| Formula | Space group | Case | Functional | Remark | Result |
|---|---|---|---|---|---|
| two-step (AB) thermal ALD of Pt on single-crystal Pt(111), A = PtF6, B = B2H6 | - | doses: 10 Pa for 2 s then 100 Pa for 10 s, with 5 s purges | a mean-field microkinetic model on rev-vdW-DF2 (worse than guessing on published processes) | this model missed its lab check; depends on steps whose barriers are unknown; whether it grows is reversed if a metal atom can join or leave the film with one halogen; saturation is unsure, as dense layers rebuild the surface; self-limited growth | net GPC (Pt, 300 °C) 1.5 atoms/nm²; net GPC (Pt, 400 °C) 8.8 atoms/nm² |
| β-Si3N4 | P63/m, hexagonal | vacancy–H defect pair (V_N–H_i), on the N site with 3 Si neighbours at a mean 1.74 Å, net spin 1 μB at charge -1 and 0 μB at charge -2, in a metastable form at charge -1 | HSE06 | one charge is never the lowest (negative U) | (−/2−) CTL above the VBM 3.31 eV; (−/2−) CTL below the CBM 2.45 eV |
| atomic I adsorbed on Si-terminated tetragonal MoSi2(112) precovered with 1.8 C6H6 per nm² | - | 1.65 nm² cell | r2SCAN+rVV10//rev-vdW-DF2 | the same calculation in rev-vdW-DF2 missed its lab check on clean surfaces; an adsorbed state may be short-lived; the clean surface's cell may differ in width | adsorption energy penalty vs. the clean surface (positive = weaker binding) 0.17 eV |
| LaF3(0001) slab | - | reaction La* + 3 F* + 2 NH3(g) → La vacancy + LaF(NH2)2(g) + 2 HF(g) at a top La atom (originally bonded to 9 F), 1.33 nm² cell | RPBE//r2SCAN+rVV10 | r2SCAN+rVV10 missed its lab check on which materials etch | overall reaction energy per removed atom 6.15 eV |
| monoclinic Ga2O3 | - | vacancy–H defect pair (V_Ga–H_i), on the Ga site with 4 O neighbours at a mean 1.84 Å, net spin 1 μB at charge -1 and 0 μB at charge -2, in a metastable form at charge -1 | DD-r2SCAN | such values missed their lab check | relaxation energy in charge state -1, from the equilibrium geometry of charge state -2 1.35 eV; HR factor, q = -1, starting at the q = -2 geometry 33; effective vibrational energy ħΩ of the charge -1 state along the -1/-2 configuration coordinate 36 meV; relaxation energy in charge state -2, from the equilibrium geometry of charge state -1 1.47 eV; HR factor, q = -2, starting at the q = -1 geometry 33; effective vibrational energy ħΩ of the charge -2 state along the -1/-2 configuration coordinate 40 meV |
| Pt(111)/wz-Al0.67Sc0.33N(0001)/Pt(111) heterostructure under short-circuit conditions | - | 8 cation planes thick, ordered alloy with zigzag chains of the rarer cation, fcc Pt strained to fit the film, single domain, with 1/3 O added for each outermost cation at its top interface, polarized away from the top interface, planes counted from the interface that the polarization points away from | r2SCAN+rVV10 | not checked against measurements; an interface reacted | DOS(E_F) of cation plane 1 0.018 per eV per cation; DOS(E_F) of cation plane 2 0.0017 per eV per cation; DOS(E_F) of cation plane 3 0.00018 per eV per cation; DOS(E_F) of cation plane 4 4.4e-05 per eV per cation; DOS(E_F) of cation plane 5 0.00027 per eV per cation; DOS(E_F) of cation plane 6 0.00069 per eV per cation |
| freestanding ZrO2 membrane with (001) faces and 6 cation layers, derived from the polar oIII polymorph (Pca2_1) | - | polar axis c, 1×2 cell, with 2 × (OH⁻ added on the positive face and H⁺ added on the negative face), doped with 2 Y for Zr and 1 O vacancy per 53 Å² cell, dopants in the outermost cation layer at the polarization's negative face | r2SCAN on r2SCAN+rVV10 geometries | not checked against measurements; includes a lasting rearrangement of the host; sensitive to the arrangement of H | ΔE_vac(doped) − ΔE_vac(undoped) with ΔE_vac taken as positive minus negative polar face -0.80 eV |
| gaseous AlH2(iPr) | - | name: dihydrido(isopropyl)aluminium | binary-encounter-Bethe (BEB) theory on Hartree-Fock orbitals with an ωB97M-V threshold | this method missed its lab check | total electron-impact ionization cross section at the peak 12.3 Å² |